Calculated properties

Task: estimate the DD-r2SCAN result for an interstitial nickel atom (Ni(i)) in α-Al2O3 (R-3c) (total spin moment of 1 μB in the +3 charge state and 2 μB in the +2 charge state) (remark: such values missed their lab check).
Answer: emission FWHM at 0 K for electron capture in charge state +3 0.87 eV